Q: What does DFT (PBEsol) give for Mg4IrNiIn2 (space group P-6m2)?
A: The stiffness matrix element C33 is 123.1 GPa, the stiffness matrix element C44 is 25.87 GPa, the νH is 0.335, the longitudinal sound speed in the polycrystalline material is 4.374 km/s, the transverse wave speed cT in a polycrystalline solid is 2.180 km/s and the θD from elastic constants is 274.4 K.

Q: What does DFT (PBEsol) give for CuAgP2O4 (space group P1)?
A: The electron band mass is 1.57 m0.

Q: What does hybrid DFT (HSE06) give for Sc2CdGeO5 (space group P3m1)?
A: The computed band gap Eg is 2.37 eV.

Task: estimate the vdW-DF3-opt1 result for CuZrN2 (space group P3m1).
Answer: V/N 11.8 Å^3/atom

Q: What does hybrid DFT (HSE06) give for SiO2 (space group C2/m)?
A: The electron band mass is 0.64 m0.
Experimentally, SiO2 (amorphous) has an electron mass of 0.5 m_e (film, tunnelling effective mass, thermally grown thin oxide, Fowler-Nordheim tunnelling).

Task: estimate the optB88-vdW result for Pt (space group R-3m) (-2% biaxial strain in the (0001) plane).
Answer: computed band gap Eg 0.00 eV
As measured, unstrained Pt (Fm-3m) has a band gap of 0 eV (a metal, no gap).

Q: What does hybrid DFT (HSE06) give for AuAlSe2 (space group I-42d)?
A: The computed direct band gap is 1.170 eV and the hole effective mass (harmonic mean over directions) is 0.348 m0.

Task: estimate the PET-OMAD-S (machine-learned potential) result for Sc4ZrN5 (space group I4/m).
Answer: lowest q = 0 optical phonon frequency ν_opt (minus sign if imaginary) 232.1 1/cm

Q: What does DFT (PBEsol) give for SrSbS4 (space group P-1) (-1.5% biaxial strain in the (001) plane)?
A: The hole effective mass (harmonic mean over directions) is 0.911 m0, the strain energy Es is 1.972 meV atom⁻¹ and the ⟨σ∥⟩ (tension positive) is -0.817 GPa.

Q: What does DFT (PBEsol) give for Sn3GeSe4 (space group R3m) (+0.5% uniaxial strain along [0001])?
A: The strain energy Es is 0.054 meV atom⁻¹ and the uniaxial tensile stress (negative in compression) is 0.155 GPa.

Task: estimate the MACE-MPA-0 (machine-learned potential) result for NbPdSi (space group Imma).
Answer: bulk modulus K 240 GPa

Task: estimate the PET-OMat-S (machine-learned potential) result for PbZn4Se2Te3 (space group I-4m2).
Answer: stiffness matrix element C11 67.24 GPa, stiffness matrix element C12 17.93 GPa, stiffness matrix element C13 33.92 GPa, stiffness matrix element C33 64.53 GPa and stiffness matrix element C44 -188.7 GPa

Q: What does DFT (r2SCAN) give for HfZrTiO6 (space group P3m1)?
A: The V/N is 10.3 Å^3/atom.

Q: What does MACE-MPA-0 (machine-learned potential) give for Pd2CuSn4 (space group C2/m)?
A: The lowest q = 0 optical phonon frequency ν_opt (minus sign if imaginary) is 42.96 1/cm.

Task: estimate the HSEsol result for Bi2SiN2O2 (space group P-3m1).
Answer: computed direct band gap 2.039 eV, hole effective mass (harmonic mean over directions) 1.113 m0 and median of the energy distribution of optical transitions 5.640 eV

Task: estimate the WC result for MgZn5S6 (space group C222).
Answer: computed band gap Eg 2.15 eV